We ran GGA-PBEsol on La4Ga4O4Se3S5 (Pm, monoclinic) and found that its static dielectric constant κ is 23.0.
When Mg4CoPt3Sb4 (P-43m, cubic) is calculated with GGA-PBEsol, the volume is 19.9 Å^3/atom.
When BiPO2F6 (P-1, triclinic) (at the lattice parameters of SbPO2F6) is calculated with r²SCAN+D3(BJ) (remark: without LO-TO splitting), the top zone-centre optical mode is 1192 cm-1.
We ran HSE on Ca4OS3 (Pmn21, orthorhombic) (remark: without LO-TO splitting) and found that its top zone-centre optical mode is 378 cm-1.